Simulation summary

gas-phase reaction MoO2(acac)2 + cyclo[NHSiH2NHSiH2] → MoO2(NHSiH2NHSiH2OC(CH3)(CHC(O)(CH3)))(acac), second reactant: a molecular model of a silazane ring of two Si; surface modeled: silicon nitride; acac: acetylacetonate
functional: ωB97X-D3(BJ)
internuclear distance R(Mo-O) of the ruptured bond in the reaction product: 2.68 Å
Mo–O Mayer bond order in the product (broken bond): 0.10
d(Mo–N) of the new bond in the product: 1.96 Å
Mayer bond order (MBO) of the newly formed Mo–N bond in the product: 0.95
d(Si–O) of the new bond in the product: 1.70 Å
Mayer bond order (MBO) of the newly formed Si–O bond in the product: 0.93